Simulation summary

Formula, Case, Theory, Remark, Result
decomposition of surface-bound cyclo[C(C(CH3)2)CH(O)CHC(CH2)CHCH] to adsorbed cyclo[C(C(CH2)(CH3))CH(O)CHC(CH2)CHCH] and adsorbed H over Ru(0001), -, rev-vdW-DF2, this method missed its lab check; the top lies below the separated reactants or products, Ea from the adsorbed reactant -0.02 eV
the reaction C2H5* → C2H4* + H* on Co/Si-terminated CoSi(100), -, RPBE//rev-vdW-DF2, -, Ea from the adsorbed reactant 0.76 eV
the reaction H2* → 2 H* on Al/Rh-terminated RhAl(110), -, r²SCAN+rVV10//rev-vdW-DF2, the same calculation in rev-vdW-DF2 missed its lab check; it probably has a faster way to split, Ea from the adsorbed reactant 0.00 eV; transition-state energy referenced to the vapor-phase reactant -0.72 eV
surface decomposition of RuO(OH)* to RuO2* + H* on the Al termination of RuAl(100), -, r²SCAN+rVV10//rev-vdW-DF2, the same calculation in rev-vdW-DF2 missed its lab check, Ea from the adsorbed reactant 1.01 eV
elementary step BCl2* + * → BCl* + Cl* on Mo(110), -, r²SCAN+rVV10//rev-vdW-DF2, the same calculation in rev-vdW-DF2 missed its lab check, Ea from the adsorbed reactant 0.06 eV
CHC_ads → C2_ads + H_ads on silicon-terminated tetragonal MoSi2(112), -, optB88-vdW//rev-vdW-DF2, the same calculation in rev-vdW-DF2 missed its lab check, Ea from the adsorbed reactant 2.03 eV
reaction AlI* → Al* + I* on Al-terminated θ-CuAl2(001), -, r²SCAN+rVV10//rev-vdW-DF2, the same calculation in rev-vdW-DF2 missed its lab check, Ea from the adsorbed reactant 0.15 eV; transition-state energy referenced to the vapor-phase reactant -2.07 eV
the reaction NO* → N* + O* on Si-terminated NiSi2(111), -, optB88-vdW//rev-vdW-DF2, the same calculation in rev-vdW-DF2 missed its lab check; the surface itself rearranges, Ea from the adsorbed reactant 0.35 eV
reaction IrCp(CO)2* → Ir(cyclo[CCHCHCHCH])(CO)2* + H* on Ir(211), -, RPBE//rev-vdW-DF2, a pose with a barely broken bond is lower; it probably has a faster way to split, Ea from the adsorbed reactant 0.62 eV
adsorbed-state dissociation Al(N(CH3)2)F2* → AlF2* + N(CH3)2* on NiAl(110) terminated by both Al and Ni, -, RPBE//rev-vdW-DF2, -, Ea from the adsorbed reactant 0.88 eV; transition-state energy referenced to the vapor-phase reactant -0.26 eV
reaction Co(EtCp)* → Co(cyclo[C(CHCH3)CHCHCHCH])* + H* on Co(0001), -, optB88-vdW//rev-vdW-DF2, "the same calculation in rev-vdW-DF2 missed its lab check; the barrier may be too low, as DFT didn't follow the whole path", Ea from the adsorbed reactant 1.08 eV
the reaction SiF2I* → SiFI* + F* on Si-terminated PtSi(011) (axes b < a < c), -, RPBE//rev-vdW-DF2, -, Ea from the adsorbed reactant 0.80 eV
surface decomposition of AlFI* to AlF* + I* on the Al termination of Al3Ti(110), -, optB88-vdW//rev-vdW-DF2, the same calculation in rev-vdW-DF2 missed its lab check; the top lies below the separated reactants or products, Ea from the adsorbed reactant 0.25 eV
surface decomposition of CH2OH* to CHOH* + H* on the Si termination of Mo5Si3(110), -, optB88-vdW//rev-vdW-DF2, "the same calculation in rev-vdW-DF2 missed its lab check; the barrier may be too low, as DFT didn't follow the whole path", Ea from the adsorbed reactant 0.71 eV
CN(a) → C(a) + N(a) over the Al/Ir-terminated IrAl(110) facet, -, RPBE//rev-vdW-DF2, -, Ea from the adsorbed reactant 2.69 eV
the reaction Si2H6* → 2 SiH3* on Si-terminated C54-TiSi2(111) precovered with 4.4 CH3CH(CH3)O per nm², 1.36 nm² cell, RPBE//rev-vdW-DF2, "the surface itself rearranges; the layer rearranges into a lower form than its reference; an adsorbed state may be short-lived; the layer has a lower arrangement that the search missed; counts from the reactant's rearranged layer; the top may be too high, as its layer is in a higher form than the reactant's; the search may have missed a lower arrangement of the layer; only an estimate, as no saddle converged; the reactant is unbound in this method, so this means little", Ea from the adsorbed reactant 2.20 eV